DFT results

Within PBEsol, the V_Hf^0 defect (site 1 of 2) in tetragonal Hf2GeSiO8 (space group I-4) (24-atom cell, chemical potentials of the pure elements) (remark: doubtful: it includes the strain energy of another functional's geometry) is found to have a formation enthalpy of 16.77 eV. A neutral Al vacancy (site 3 of 4) in InAl2N3 (space group P3m1) (48-atom cell, from the pure elements) was studied in WC (remark: doubtful: it includes the strain energy of another functional's geometry), where its formation enthalpy equals 9.11 eV. Within SevenNet-0 (machine-learned potential), the V_Au^0 defect in cuprite-type Au2O (24-atom simulation cell, Au-rich chemical potentials) is found to have a formation enthalpy of -0.12 eV. The V_Si^0 defect (site 5 of 10) in triclinic SnPbSi10Ge12 (space group P1) (24-atom cell, chemical potentials of the pure elements) was studied in PBE, where its formation enthalpy equals 2.06 eV. Within r2SCAN, a neutral Al vacancy in TiNbRu4Al2 (space group R-3m) (32-atom cell, from the pure elements) is found to have a formation enthalpy of 5.47 eV. Within r2SCAN, the V_In^0 defect (site 2 of 2) in rhombohedral YSc5In2N8 (space group R3m) (48-atom cell, chemical potentials of the pure elements) is found to have a formation enthalpy of 5.60 eV. Within PBE+rVV10L, the V_O^0 defect (next to 1 Mg and 3 Zn) in trigonal MgZnO2 (space group P3m1) (36-atom cell, chemical potentials of the pure elements) (remark: doubtful: it includes the strain energy of another functional's geometry) is found to have a formation enthalpy of 4.11 eV. The V_Sc^0 defect in rhombohedral ScGaAl2O6 (space group R3) (40-atom cell, chemical potentials of the pure elements) was studied in PBEsol, where its formation enthalpy equals 12.82 eV. A neutral Se-on-S antisite (site 4 of 7) in HfSn3S7Se (space group P3m1) (36-atom cell, from the pure elements) was studied in PBE+D3(BJ), where its formation enthalpy equals 0.28 eV. The Ga_Al^0 defect (site 2 of 3) in rhombohedral Al3GaO6 (space group R3) (40-atom cell, chemical potentials of the pure elements) was studied in MACE-MPA-0 (machine-learned potential), where its formation enthalpy equals 3.04 eV. The V_Hf^0 defect in cubic Laves phase HfFe2 (24-atom simulation cell, Fe-rich chemical potentials) was studied in SCAN (remark: doubtful: it includes the strain energy of another functional's geometry), where its formation enthalpy equals 3.09 eV. The V_B^0 defect (site 2 of 3) in tetragonal LaB12Pb (space group P4/mmm) (28-atom cell, chemical potentials of the pure elements) was studied in PBE (remark: doubtful: it includes the strain energy of another functional's geometry), where its formation enthalpy equals 3.34 eV. The V_Ge^0 defect in rhombohedral Zr3Ge3N8 (space group R3) (28-atom cell, chemical potentials of the pure elements) was studied in PBEsol, where its formation enthalpy equals 5.19 eV. Within PBE, the V_Mg^0 defect in cubic MgZn3Te4 (space group P-43m) (32-atom cell, chemical potentials of the pure elements) is found to have a formation enthalpy of 3.06 eV. Within PBEsol, the V_O^0 defect in cubic KTaO3 (40-atom cell, chemical potentials of the pure elements) (remark: doubtful) is found to have a formation enthalpy of 6.17 eV. Within PET-OMAD-S (machine-learned potential), the Pd_Pb^0 defect in tetragonal Pd6ZnPb (space group P4/mmm) (32-atom cell, chemical potentials of the pure elements) is found to have a formation enthalpy of 1.31 eV. The W_Te^0 defect (site 5 of 6) in a sheet of WMo3Se2Te6 (24-atom cell, chemical potentials of the pure elements) was studied in PET-OMat-S (machine-learned potential) (remark: doubtful: it includes the strain energy of another functional's geometry), where its formation enthalpy equals 3.96 eV. The V_I^0 defect in matlockite-type BaFI (space group P4/nmm) (24-atom cell, chemical potentials of the pure elements) was studied in PBEsol, where its formation enthalpy equals 3.71 eV. Within r2SCAN, the V_Ge^0 defect (site 2 of 3) in monoclinic Ge3Si3N8 (space group Pm) (28-atom cell, chemical potentials of the pure elements) is found to have a formation enthalpy of 9.04 eV. Within LDA, the V_Mg^0 defect (next to 8 Mg and 4 Sn) in hexagonal Mg2Sn (space group P-62m) (36-atom simulation cell, Sn-rich chemical potentials) is found to have a formation enthalpy of 0.29 eV. A neutral Sn vacancy in half-Heusler HfPdSn (space group F-43m) (24-atom cell, from the pure elements) was studied in LDA, where its formation enthalpy equals 4.50 eV. Within PBE, the P_S^0 defect (site 3 of 4) in monoclinic KCrP2S7 (space group C2) (33-atom cell, chemical potentials of the pure elements) is found to have a formation enthalpy of 1.48 eV. The V_N^0 defect in delta-HfN (32-atom simulation cell, N-rich chemical potentials) was studied in PBE, where its formation enthalpy equals 3.06 eV. The C_Si^0 defect (site 5 of 7) in monoclinic SnSi7C8 (space group Pm) (32-atom cell, chemical potentials of the pure elements) was studied in r2SCAN, where its formation enthalpy equals 4.64 eV.